Relaxed structures from a DFT study of a Ga vacancy near the interface of Al2O3 on In0.5Ga0.5As(110)

They can include metastable forms and reference structures, such as a clean host or a free molecule. Learned potentials proposed many of the starting structures, and made any amorphous part.

A periodic cell (Al120As108Ga59H8In48O180, net moment 1 μB), relaxed in HSE06:
523
Lattice="11.849 12.4576 0 -11.849 12.4576 0 0.4713 -0.3127 30.4117" pbc="T T T"
As 1.694 4.115 0.178
As 1.642 8.226 0.208
As -4.473 8.254 0.205
As 7.377 8.261 0.197
As 1.645 16.588 0.177
As 1.675 20.711 0.216
As -10.179 12.443 0.33
As 1.63 12.442 0.328
As -4.019 16.586 0.447
As 7.824 16.587 0.436
Ga 3.121 6.188 0.507
Ga 3.11 18.646 0.509
Ga -2.933 6.444 0.676
Ga 8.968 10.022 0.735
Ga -2.776 14.35 0.712
Ga 9.095 14.36 0.657
Ga -2.935 18.907 0.673
Ga -2.898 10.02 0.765
Ga 2.732 10.299 0.844
As 7.772 12.275 0.842
Ga -9.069 10.318 0.873
Ga -9.041 14.543 0.918
Ga 2.758 14.556 0.896
As -4.083 12.273 1.014
H 8.593 12.289 2.117
H -3.221 12.275 2.264
In 0.275 4.121 2.387
In 0.227 16.581 2.387
In -5.755 8.215 2.499
In 0.295 8.21 2.461
In 6.076 8.218 2.482
In -11.636 12.365 2.517
In 0.174 12.358 2.515
In -5.703 16.614 2.521
In 6.135 16.62 2.51
In 0.315 20.688 2.458
As -1.325 2.03 2.634
As -1.378 6.183 2.568
As 4.476 6.162 2.594
As 4.42 10.265 2.623
As 4.478 14.572 2.636
As 4.468 18.628 2.591
As -1.38 18.667 2.567
As -1.363 22.706 2.646
As -1.377 10.235 2.67
As -7.385 10.273 2.66
In 5.865 12.397 2.702
As -1.353 14.485 2.703
As -7.341 14.562 2.683
In -5.952 12.401 2.948
As 1.745 4.091 4.61
Ga -2.791 6.188 4.638
As -4.188 8.246 4.611
As 1.775 8.198 4.628
As 7.657 8.247 4.591
As -10.08 12.397 4.646
As 1.724 12.402 4.647
As -4.162 16.564 4.644
As 1.719 16.572 4.583
As 7.688 16.56 4.619
Ga -2.793 18.647 4.633
As 1.786 20.692 4.637
Ga 3.167 6.13 4.674
Ga -8.712 10.321 4.742
Ga -2.822 10.324 4.698
Ga 3.08 10.301 4.708
Ga 9.026 10.318 4.659
As 7.625 12.4 4.669
Ga -2.862 14.454 4.731
Ga 3.084 14.5 4.707
Ga 9.032 14.473 4.651
Ga 3.151 18.61 4.664
Ga -8.705 14.487 4.768
As -4.243 12.384 4.999
As -1.452 2.013 6.719
In 0.134 4.098 6.672
As 4.508 6.136 6.747
As -1.457 6.168 6.721
In -5.792 8.225 6.697
In 0.147 8.231 6.674
In 6.083 8.223 6.689
As -1.446 10.313 6.726
As 4.495 10.31 6.725
In -11.684 12.414 6.713
In 0.13 12.39 6.734
In -5.783 16.485 6.714
In 6.091 16.542 6.708
In 0.187 16.63 6.697
As 4.486 18.601 6.725
As -1.443 18.662 6.708
In 0.146 20.731 6.666
As -1.449 22.805 6.71
As -7.3 10.356 6.766
In 6.073 12.4 6.777
As -7.279 14.351 6.813
As -1.42 14.549 6.788
As 4.475 14.477 6.757
In -5.55 12.294 7.432
Ga -2.98 10.344 8.688
As 1.705 4.099 8.771
Ga -2.821 6.126 8.801
Ga 3.083 6.161 8.768
As -4.193 8.174 8.764
As 1.724 8.245 8.759
As 7.67 8.258 8.777
Ga -8.746 10.284 8.754
Ga 3.103 10.308 8.765
Ga 9.037 10.335 8.777
As -10.094 12.4 8.784
As 1.744 12.397 8.786
As 7.664 12.399 8.842
As -2.913 14.436 8.787
Ga -8.743 14.51 8.804
Ga 3.103 14.478 8.826
Ga 9.04 14.461 8.804
As 7.662 16.514 8.801
As -4.12 16.602 8.794
As 1.755 16.566 8.781
Ga 3.108 18.642 8.772
Ga -2.758 18.692 8.805
As 1.709 20.696 8.758
In -5.748 12.41 10.395
As -1.545 10.352 10.749
As 4.489 6.16 10.794
In -5.789 8.23 10.832
In 0.099 8.286 10.818
As -7.34 10.329 10.765
As 4.494 10.326 10.796
In 0.102 12.386 10.822
As -1.445 14.558 10.802
As 4.476 18.618 10.819
As -1.466 22.808 10.842
In 0.156 -0.039 10.852
As -1.459 2.029 10.885
In 0.145 4.096 10.88
As -1.455 6.171 10.878
In 6.067 8.238 10.85
In 6.054 12.42 10.913
As -7.38 14.447 10.873
As 4.451 14.48 10.91
In -5.796 16.517 10.867
In 6.063 16.542 10.878
In 0.184 16.621 10.861
As -1.439 18.666 10.9
In 0.154 20.748 10.861
As -4.314 12.449 12.699
Ga 3.115 6.179 12.843
Ga -8.652 10.344 12.835
Ga 3.144 10.332 12.848
Ga -2.942 10.374 12.781
As 1.782 4.091 12.932
Ga -2.848 6.174 12.941
As -4.229 8.234 12.932
As 1.746 8.266 12.864
Ga 8.931 10.363 12.85
As -10.08 12.376 12.921
As 1.719 12.383 12.907
Ga -2.912 14.478 12.86
As 1.769 16.556 12.949
Ga 3.122 18.638 12.868
As 1.785 20.735 12.897
As 7.616 8.245 12.955
As 7.594 12.45 13.02
Ga -8.709 14.454 12.988
Ga 3.105 14.455 13.006
Ga 8.995 14.49 12.951
As -4.236 16.584 12.965
As 7.613 16.566 12.991
Ga -2.846 18.648 12.955
As -1.599 10.297 14.81
As -7.238 10.4 14.839
As -1.375 2.059 14.95
In 0.088 8.33 14.894
As 4.564 10.411 14.869
In -0.018 12.347 14.864
In 11.871 12.354 14.868
As -1.417 14.512 14.861
In 0.128 20.806 14.93
As -1.565 22.759 14.861
In 0.211 4.111 15.019
As -1.411 6.173 14.979
As 4.374 6.185 14.962
In -5.831 8.214 15.02
In 5.994 8.236 15.035
In -5.871 16.557 15.048
In 0.169 16.564 15.008
As 4.381 18.626 14.984
As -1.404 18.658 14.988
In -5.576 12.465 15.107
As -7.381 14.456 15.12
As 4.444 14.461 15.149
In 5.995 16.546 15.085
In 6.233 12.461 15.311
Ga 2.604 6.454 16.683
Ga -8.775 10.341 16.72
Ga 2.996 10.299 16.725
Ga 2.604 18.917 16.697
Ga -2.917 10.269 16.899
Ga 8.938 10.287 16.931
As -10.21 12.375 16.911
As 1.597 12.37 16.91
As 7.896 16.331 16.949
As -3.975 16.354 16.91
Ga -2.833 6.052 16.993
Ga -9.025 14.491 17.011
Ga 2.787 14.489 17.017
Ga -2.845 18.527 16.986
As 1.35 8.479 17.113
As 1.418 20.982 17.132
As -4.278 8.087 17.161
As 7.564 8.104 17.166
Ga -2.37 14.316 17.154
Ga 9.546 14.294 17.24
As 1.494 4.253 17.316
As -4.058 12.46 17.3
As 1.452 16.709 17.306
As 7.822 12.466 17.438
H 3.938 10.391 17.999
H -7.811 10.47 17.976
H -4.742 16.438 18.21
H 7.124 16.447 18.245
O 3.576 6.639 18.325
O -1.533 9.97 18.284
O 3.566 19.079 18.341
O -1.52 22.435 18.302
O -1.076 2.797 18.44
O -1.132 15.206 18.395
O -1.893 5.534 18.849
O -1.914 17.979 18.824
O -8.452 13.912 18.899
O 3.378 13.905 18.895
Al -0.599 16.811 19.002
Al -0.544 4.407 19.069
O -1.438 12.88 19.098
O 10.463 12.915 19.063
O -6.867 16.517 19.144
O 4.972 16.512 19.145
Al -0.873 11.312 19.213
Al 10.981 11.328 19.225
Al -9.75 12.597 19.283
Al 2.082 12.587 19.281
Al 3.79 5.281 19.397
Al 3.786 17.733 19.42
Al 3.856 7.846 19.571
Al -4.821 8.441 19.613
Al 7.035 8.44 19.62
O -6.695 9.019 19.573
O 5.157 9.025 19.584
Al 3.851 20.299 19.578
Al -2.124 9.089 19.724
O -3.813 9.87 19.682
O 8.045 9.865 19.701
O 0.789 11.156 19.722
Al -2.114 21.553 19.738
O 0.794 23.631 19.732
O -3.104 7.651 19.872
Al -0.732 14.235 19.936
O -3.09 20.107 19.866
Al -0.697 1.802 19.952
Al -7.832 15.138 19.997
Al 4.007 15.128 19.994
O -5.582 11.572 20.055
O 6.26 11.558 20.077
O 2.779 4.083 20.234
O -8.651 11.276 20.242
O 2.771 16.528 20.233
Al -2.854 18.473 20.243
O 1.099 1.358 20.268
Al -2.861 6.017 20.25
O 2.29 8.358 20.341
Al -6.993 10.614 20.315
Al 4.848 10.608 20.341
O 3.191 11.27 20.251
O 1.074 13.804 20.256
O 0.716 5.701 20.423
O 5.92 14.746 20.425
O -5.914 14.752 20.425
Al -5.618 16.469 20.409
Al 6.225 16.463 20.406
O 2.297 20.83 20.355
O -4.512 5.371 20.539
O 4.521 6.498 20.512
Al 1.882 10.097 20.537
O -4.507 17.833 20.532
O 0.742 18.185 20.451
O 4.515 18.954 20.525
Al 1.886 22.567 20.541
O -0.923 3.594 20.722
O -0.574 8.518 20.671
O -0.948 16.044 20.677
O -0.57 20.988 20.685
O -1.79 10.701 20.773
O 10.065 10.724 20.779
Al -3.75 11.186 20.774
Al 8.091 11.19 20.778
Al -5.54 13.126 20.771
Al 6.307 13.123 20.772
Al 0.784 7.386 20.904
Al 0.796 19.859 20.925
O -3.812 12.968 21.124
O 8.035 12.972 21.124
O -5.165 7.941 21.388
O 6.692 7.942 21.393
Al 1.659 4.614 21.492
Al 1.659 17.076 21.493
Al 5.926 6.319 21.605
Al 5.927 18.772 21.608
O -1.193 13.662 21.704
O 10.663 13.65 21.696
O -8.309 14.599 21.679
O 3.523 14.584 21.675
Al 1.848 1.784 21.793
Al 1.826 14.238 21.781
O -2.029 5.919 21.869
O -6.411 16.962 21.922
O 5.431 16.954 21.921
O -2.017 18.375 21.858
Al -0.677 9.925 21.978
Al -0.673 22.394 21.986
O -6.876 10.185 22.094
O 4.967 10.178 22.113
O -6.62 12.863 22.081
O 5.225 12.86 22.083
Al -1.64 4.187 22.236
O 1.181 9.946 22.153
Al -2.849 13.858 22.243
Al 9.008 13.857 22.238
Al -1.632 16.638 22.216
O 1.186 22.415 22.157
O -4.102 10.472 22.4
O 7.746 10.478 22.408
O 1.13 3.199 22.518
Al -5.407 9.248 22.545
O 1.112 15.656 22.505
Al 6.446 9.248 22.553
O -3.11 15.592 22.61
O 8.739 15.589 22.612
O 2.614 5.433 22.724
O 0.564 7.072 22.716
O 2.614 17.883 22.735
O 0.567 19.55 22.736
Al -1.225 7.137 23.003
O -10.441 12.96 22.963
O 1.395 12.959 22.959
Al -7.036 14.421 23.001
Al 4.801 14.418 22.996
Al -1.223 19.601 23
Al -0.4 12.87 23.063
Al 11.462 12.873 23.06
O 5.181 6.59 23.171
O -1.431 8.864 23.191
Al -7.099 11.596 23.236
Al 4.744 11.598 23.245
O 5.187 19.04 23.177
O -1.434 21.33 23.194
Al 4.312 5.024 23.339
O -0.819 11.227 23.293
O 11.037 11.235 23.302
Al 4.311 17.478 23.343
O -0.723 4.379 23.719
Al 1.95 9.657 23.721
O -2.916 12.883 23.721
O 8.934 12.887 23.718
O -0.729 16.831 23.711
Al 1.957 22.114 23.723
O 2.878 8.177 23.834
O 2.884 20.632 23.836
Al 1.954 6.614 23.92
O -5.407 14.414 23.892
O 6.434 14.415 23.89
Al 1.956 19.07 23.924
Al -3.903 11.376 23.955
Al 7.944 11.383 23.962
O -7.579 15.869 24.047
O 4.263 15.864 24.045
O -8.648 10.888 24.134
O 3.187 10.893 24.136
Al -4.257 15.745 24.117
Al 7.586 15.744 24.114
O -5.725 8.725 24.178
O 6.128 8.721 24.183
O -5.602 11.678 24.188
O 6.243 11.681 24.194
O -7.768 13.184 24.163
O 4.072 13.184 24.162
Al 0.461 2.99 24.296
Al 0.452 15.442 24.292
O -0.673 1.554 24.369
Al 4.514 7.644 24.403
O -0.678 14.003 24.378
Al 4.517 20.097 24.405
Al -9.51 13.023 24.488
Al 2.328 13.018 24.483
O -1.734 6.698 24.623
Al -1.141 10.031 24.6
O -1.737 19.152 24.616
Al -1.136 22.493 24.605
O -4.922 17.197 24.666
O 6.922 17.196 24.661
O 3.586 6.023 24.91
O 0.685 9.679 24.917
O 3.589 18.478 24.915
O 0.69 22.139 24.918
O 2.057 2.237 24.961
O -2.99 10.268 24.958
O 8.864 10.277 24.962
O 2.047 14.692 24.955
Al -2.351 13.725 25.237
Al 9.503 13.733 25.227
Al -0.622 5.33 25.262
Al -5.86 13.11 25.278
Al 5.99 13.121 25.272
Al -0.626 17.783 25.255
O 0.897 6.393 25.394
O -3.037 15.361 25.358
O 8.811 15.365 25.352
O 0.896 18.843 25.394
Al -8.159 15.244 25.58
Al 3.68 15.238 25.576
O 0.227 16.289 25.85
O 0.236 3.836 25.854
Al -5.303 8.497 25.895
Al 6.542 8.493 25.901
Al -8.529 11.03 25.973
Al 3.308 11.031 25.976
O -9.801 12.256 26.038
O 2.036 12.259 26.04
O -4.14 12.913 25.962
O 7.706 12.917 25.957
O -4.331 7.001 26.072
O -7.034 8.164 26.122
O 4.809 8.167 26.121
O -4.333 19.457 26.074
Al -2.584 19.477 26.149
Al -2.581 7.023 26.157
O -6.92 11.47 26.303
O 4.917 11.461 26.305
O -6.842 14.255 26.341
O 4.999 14.252 26.337
Al -5.007 17.754 26.294
Al 6.843 17.756 26.29
O -1.086 10.314 26.374
O -1.079 22.768 26.38
Al 3.771 5.612 26.641
Al 3.771 18.061 26.645
O 2.986 3.986 26.736
O 2.978 16.437 26.736
O -1.655 5.641 26.76
O 2.509 9.712 26.825
Al 0.642 9.944 26.773
Al -2.873 10.092 26.786
Al 8.977 10.09 26.784
O -1.66 18.096 26.754
O 2.519 22.167 26.82
Al 0.653 22.399 26.772
O -4.719 9.81 26.913
O 7.129 9.808 26.915
O -1.775 13.857 26.889
O 10.083 13.864 26.875
O 5.361 5.436 27.072
Al 1.17 6.813 27.144
O 5.362 17.883 27.072
Al 1.173 19.265 27.139
Al 1.316 3.664 27.246
Al -2.878 15.493 27.16
Al 8.975 15.495 27.155
Al 1.304 16.115 27.244
O -2.405 8.363 27.283
O -2.404 20.818 27.273
O 2.887 6.963 27.43
O 2.89 19.416 27.431
Al 3.726 8.565 27.51
O -4.133 16.748 27.493
O 7.721 16.75 27.486
Al 3.732 21.018 27.51
O 0.292 8.273 27.589
O 0.3 20.726 27.584
Al -6.095 10.727 27.682
Al 5.748 10.724 27.68
Al -3.934 12.787 27.725
Al 7.91 12.787 27.719
O 0.941 1.973 27.818
Al -10.092 12.774 27.819
Al 1.745 12.776 27.821
O 0.924 14.428 27.827
O 0.738 5.261 27.949
O 0.734 17.716 27.945
O -2.786 11.453 27.989
O 0.486 11.456 27.966
O 9.066 11.459 27.973
O 0.501 23.912 27.96
Al -6.892 13.658 28.086
Al 4.949 13.656 28.082
Al -0.767 1.847 28.235
O -8.458 12.997 28.241
O 3.379 13.002 28.245
O -1.451 3.496 28.307
Al -0.998 5.199 28.345
O -5.57 12.323 28.297
O 6.274 12.323 28.291
Al -0.784 14.301 28.258
O -3.811 14.431 28.282
O 8.039 14.432 28.272
O -1.458 15.955 28.311
Al -1.001 17.656 28.341
O -7.109 9.573 28.466
O 4.735 9.572 28.47
Al -1.196 8.248 28.626
Al -1.191 20.702 28.611
Al -1.137 11.472 28.795
Al 10.719 11.473 28.773
Al -4.896 15.757 28.87
Al 6.951 15.758 28.859
O -6.417 15.011 29.033
O 5.431 15.01 29.023
O -1.339 6.595 29.346
O -1.339 19.054 29.341
O -1.279 9.807 29.499
O -1.176 13.154 29.519
O 10.7 13.156 29.493
O -1.269 22.262 29.477
H 4.663 5.897 29.764
H 4.642 18.316 29.757
